LAK on r2SCAN geometries gives cubic SiC (3C, F-43m) with 3.12% of the silicon atoms replaced by tellurium (1.5×10²¹ cm⁻³) (ordered doping, neutral -43m-symmetry centers, lattice parameters constrained to undoped r2SCAN values, excluding spin-orbit coupling) (remark: not checked against measurements; another form is close in energy, and other methods may prefer it) an EF − EC of 0.883 eV.
PBE0-D3(BJ)//ωB97X-D3(BJ) predicts that Nb⁻ formation from gaseous Nb(SH) by electron attachment with loss of neutral SH (remark: not checked against measurements; an atom's spin-orbit lowering may be too small) has a thermodynamic threshold energy at 0 K of 3.05 eV.
ωB97X-D3(BJ) predicts that the pre-reaction adduct for gas-phase formation of MoOClF₃ and SiF(OSiH₃)₃ from MoOF₄ and SiCl(OSiH₃)₃ (singlet; second reactant: a molecular model of a chloride; surface modeled: silica) has a ΔS(298 K, 1 bar) relative to separated reactants of -207.5 J/(mol K), a molybdenum–oxygen interatomic distance for the additional bond joining the reactants of 2.44 Å, a Mayer bond index of the additional Mo–O bond joining the two reactants of 0.21 and a Hirshfeld fragment charge (first reactant) of -0.02 e.
HSE06 hybrid DFT gives a S atom occupying an O lattice site neighboring a missing O atom in α-quartz SiO₂ (P3₂21) (μ_tot(q = -1) = 1 μB, μ_tot(q = -2) = 0 μB, q = -2 in a metastable atomic configuration) (remark: the same atoms are lower as another defect; one charge would lose its carrier to a band) an offset ΔQ of the potential energy curve minima for charge states -1 and -2 of 4.47 amu^½ Å and a largest atomic displacement between the -1 and -2 charge states of 0.56 Å.
r2SCAN ΔSCF gives a Ga atom (with a share of the trapped electrons; neighbours O at 1.85, 1.92 and 1.97 Å; nearest metal Ga at 2.41 Å; 2.47 Å from the defect) at interstitial H (charge -1; as a hydroxyl; nearest metals Ga at 2.4 Å, Ga at 2.5 Å, Ga at 2.5 Å, Ga at 2.6 Å and Ga at 2.9 Å) in Ga₂O₃ in the amorphous state (remark: not checked against measurements; a learned potential made the glass; metals trap two of the electrons, and in HSE06 such forms are almost never as stable as charge +1; without the cell's charged background, about 0.2 eV higher per unit of positive charge) a Ga 2p binding energy relative to the average for gallium in the defect-free film of -0.23 eV.
PBEsol on r2SCAN geometries gives Cu on Al's site at the antiphase boundary on (110) in RuAl (Pm3̄m) (1/2[11̄1] shift, after a sideways translation away from the ideal geometry) (remark: not checked against measurements) an E_seg at the site nearest the fault plane, negative for binding of -0.342 eV.
PBE0-D3(BJ)//ωB97X-D3(BJ) gives the gas-phase reaction HfI4 + cyclo[NHSiH2NHSiH2] → Hf(cyclo[NSiH2NHSiH2])I3 + HI (second reactant: a molecular model of a silazane ring of two Si; surface modeled: silicon nitride) (remark: not checked against measurements; a structure keeps a stray imaginary mode) a heat of reaction ΔH at 298 K of 26.5 kJ mol⁻¹.
binary-encounter-Bethe (BEB) theory on Hartree-Fock orbitals with an ωB97M-V threshold predicts that gaseous AlMe2(NH2) (name: amidodimethylaluminium) (remark: not checked against measurements) has a σ_ion (total, electron impact, 70 eV) of 11.9 Å², a σ_ion (total, electron impact, 100 eV) of 11.4 Å², a σ_ion (total, electron impact, 200 eV) of 8.85 Å², a σ_ion (total, electron impact, 500 eV) of 5.09 Å² and a σ_ion (total, electron impact, 1000 eV) of 3.06 Å².
ωB97X-D3(BJ) gives the protonolysis reaction NbF₅(g) + HI(g) → NbF₄I(g) + HF(g) an internuclear separation of the reacting Nb–F bond in the first reactant of 1.87 Å, a Mayer bond index for the Nb-F bond that reacts in the first reactant of 0.93, a Hirshfeld charge q_Nb in reactant 1 of 1.16 e, a length of the reacting H–I bond in the second reactant of 1.61 Å and a H-I Mayer BO (reacting bond, reactant 2) of 0.99.
dielectric-dependent range-separated hybrid r2SCAN predicts that Sc on Mo's site in free-standing monolayer 2H-MoSe2 (remark: such values missed their lab check) has a (−1/−2) double acceptor level above the valence band of 2.03 eV, a (−1/−2) double acceptor level below the conduction band of 0.41 eV and an ε(-1/-2) vs. vacuum of -3.96 eV.
ωB97X-D3(BJ) gives gaseous AuH (name: gold monohydride) a d(Au–H) of 1.546 Å.
optB88-vdW on rev-vdW-DF2 geometries predicts that an ordered monolayer of the thiol C7H8S (R-SH → RS* + ½ H2, R = benzyl) on clean Cu(111) single-crystal surface (coverage 3.64 molecules nm⁻², 1 per surface cell) (remark: not checked against measurements; noisy by about 0.05 eV) has a bare-substrate work function of 5.08 eV.